{"formula": "Ir(111), with a quarter layer of O in fcc hollows (2×2)", "case": "Cl atom (bonded to Zr; one of 2 alike) of intact adsorbed ZrCl4, coverage 0.98 per nm²", "xc": "PBEsol ΔSCF on r2SCAN+rVV10 geometries", "remark": "not checked against measurements", "BE(Cl 2p3/2) + Φ(adsorbate-free surface) − BE(Cl 2p3/2, Cl bonded to Zr in ZrCl4 gas) [eV]": -2.34}
{"formula": "EtCpH adsorbed on Ni/Si-terminated NiSi(010) (axes b < a < c)", "case": "EtCpH: 1-ethylcyclopentadiene", "xc": "detailed balance with unit sticking on r2SCAN+rVV10//rev-vdW-DF2", "remark": "the same calculation in rev-vdW-DF2 missed its lab check on binding energies", "lg(k_des/s⁻¹) at T = 200 °C": -10.3, "lg(k_des/s⁻¹) at T = 300 °C": -5.2, "lg(k_des/s⁻¹) at T = 400 °C": -1.6}
{"formula": "diamond-cubic Ge", "sg": "Fd-3m, #227", "case": "substitutional Ba", "xc": "DD-RSH-CAM", "remark": "an unsure finite-size correction; not converged with the cell's size; a charge may not be stable; unreliable, as a larger cell changes the relaxation energy greatly; this method missed its lab check on levels", "mean energy of the phonons coupled to electron capture by a center of charge 0 [meV]": 15}
{"formula": "polar orthorhombic ZrO2 (space group 29) with cation-site Mg at 3.12% and compensating O vacancies on 1.56% of the O sublattice", "case": "one Zr31MgO63 quasi-random supercell as a single-domain (001) film, equibiaxial strain of +3%, Voigt axes set with 1 on the long axis and 3 on the polarization vector counted from the fluorite structure", "xc": "r2SCAN+rVV10", "remark": "not checked against measurements", "second-order elastic constant C11 [GPa]": 165, "second-order elastic constant C22 [GPa]": 329, "second-order elastic constant C33 [GPa]": 327, "second-order elastic constant C23 [GPa]": 98, "second-order elastic constant C13 [GPa]": 48, "second-order elastic constant C12 [GPa]": 29}
{"formula": "hydroxyl-covered monoclinic HfO2(-111) with OH densities of 2.3 nm⁻² (terminal) and 2.3 nm⁻² (bridging)", "case": "N atom (bonded to N and O) of intact adsorbed N2O, coverage = 0.76/nm2", "xc": "PBEsol ΔSCF on r2SCAN+rVV10 geometries", "remark": "its lab check passed, but had no case like this; less sure, as electrons probably drifted into a level that the hole pulls down", "N 1s core-electron binding energy (CEBE) from the adsorbate-free substrate's vacuum level on a scale anchored to one measured line [eV]": 410.45}
{"formula": "Al", "sg": "Fm-3m, #225", "case": "under uniaxial compression along [100], all other stress components relaxed", "xc": "DFT-r2SCAN", "smallest aluminum–aluminum separation at maximum stress between atoms that were neighbours at zero strain [Å]": 2.74, "length of the longest original Al–Al bond at the stress maximum [Å]": 2.96}
{"formula": "Br in place of one Ru atom 4.6 Å below the Ru(10-10) surface", "xc": "RPBE on rescaled rev-vdW-DF2 geometries", "remark": "the same calculation in rev-vdW-DF2 missed its lab check on pure metals", "incorporation energy of Br in place of Ru (Br supplied by gaseous HBr minus ½ H2, displaced atom going to crystalline Ru) [eV]": 4.84}
{"formula": "non-crystalline In–Ga–Zn oxide with [In]:[Ga]:[Zn] = 1:3:2", "case": "Zn atom (bonded to 4 O; 2.85 Å from the defect) at interstitial H (charge -1; as H on metal; nearest metals Zn at 1.6 Å, Ga at 1.8 Å, Zn at 2.8 Å, Zn at 2.9 Å and Ga at 2.9 Å)", "xc": "DFT-r2SCAN", "remark": "such values missed their lab check; a learned potential made the glass; usually not the lowest form at this charge", "⁶⁷Zn quadrupolar coupling constant C_Q [MHz]": 25.8, "quadrupole asymmetry parameter η": 0.44}
{"formula": "otherwise hydrogen-terminated Si(110) surface", "case": "reaction F* + H* → HF(g) (recombinative desorption) at two bonded surface atoms (Ge-F and Ge-H), 1.25 nm² supercell", "xc": "transition-state theory on HSE06-D3(BJ)//r2SCAN+rVV10 with a ωB97M-V cluster correction", "remark": "r2SCAN+rVV10 missed its lab check on barriers", "log10 of k in 1/s for the activated step at a temperature of 400 °C": -3.6, "log10 of k in 1/s for the activated step at a temperature of 600 °C": 0.3, "log10 of k in 1/s for the activated step at a temperature of 800 °C": 2.7, "log10 of k in 1/s for the activated step at a temperature of 1000 °C": 4.4}
{"formula": "amorphous Ga-Zn oxide (Ga:Zn = 1:2)", "case": "O atom (bonded to 2 Ga and 1 Zn; 2.76 Å from the defect) at interstitial H (charge -1; as H on metal; nearest metals Zn at 1.7 Å, Zn at 1.7 Å, Zn at 2.6 Å, Ga at 2.6 Å and Zn at 3.4 Å)", "xc": "LAK on r2SCAN geometries", "remark": "such values missed their lab check; a learned potential made the glass; usually not the lowest form at this charge", "NQCC C_Q for ¹⁷O [MHz]": 5.31}
{"formula": "gas-phase dissociative ionization e⁻ + BH(NMe3) → BH + NMe3⁺ + 2 e⁻", "xc": "r2SCAN-D4//ωB97X-D3(BJ)", "remark": "not checked against measurements; a ground state's spin is unsure", "thermochemical threshold at 0 K [eV]": 8.73}
{"formula": "Cu3Au-type HfRh3", "case": "no grain boundaries, completely diffuse surface scattering, orientation average", "xc": "r2SCAN + a Boltzmann size-effect model", "remark": "not checked against measurements; its bulk resistivity comes from a calculation that missed its lab check", "thin-film resistivity at 295 K and 5 nm thickness [uOhm cm]": 18.9, "thin-film resistivity at 295 K and 10 nm thickness [uOhm cm]": 15.1, "thin-film resistivity at 295 K and 20 nm thickness [uOhm cm]": 13.0, "thin-film resistivity at 295 K and 50 nm thickness [uOhm cm]": 11.8}
{"formula": "the reaction SiH2CH3* → CH3* + SiH2* on Si-terminated Mo3Si(110)", "xc": "RPBE//rev-vdW-DF2", "remark": "not checked against measurements", "reaction energy at infinite separation of the adsorbed species [eV]": 0.28}
{"formula": "amorphous In-Ga-Zn oxide (In:Ga:Zn = 5:1:6)", "case": "O atom (bonded to 1 In and 3 Zn; 3.00 Å from the defect) at an O vacancy holding one H (charge +1; as H on metal; the missing O was bonded to 1 In and 3 Zn; nearest metals Zn at 1.8 Å, In at 2.1 Å, Zn at 2.4 Å, Zn at 2.4 Å and In at 3.6 Å)", "xc": "DFT-r2SCAN", "remark": "such values missed their lab check; a learned potential made the glass", "NQCC C_Q for ¹⁷O [MHz]": 2.61, "quadrupole asymmetry parameter η": 0.16}
{"formula": "4H-SiC", "case": "silicon–carbon divacancy (V_Si–V_C), cubic-like C and Si lattice sites, q = -1: m_tot = 1 μ_B, q = -2: m_tot = 0 μ_B, metastable geometry used for q = -2", "xc": "DFT-r2SCAN", "remark": "such barriers missed their lab check, and real ones can be far lower", "electron capture barrier Eb (classical, CCD, initial charge state q = -1) [eV]": 0.08, "electron capture barrier from Marcus theory (initial charge state -1) [eV]": 0.11}
{"formula": "freestanding (111)-oriented ZrO2 thin film 5 cation layers thick, cut from the ferroelectric orthorhombic Pca2_1 phase", "case": "polar axis ∥ c, double-sided H2O adsorption at 4 per 46 Å² per face", "xc": "PBEsol on r2SCAN+rVV10 geometries", "remark": "not checked against measurements; includes the effect of the field from its faces' net charge", "surface excess energy per unit area relative to the parent crystal and gaseous H2O at 0 K, averaged over both sides [J/m^2]": -0.279, "energy with respect to the bulk monoclinic (P21/c) phase and isolated H2O at 0 K [meV per cation]": -27.5}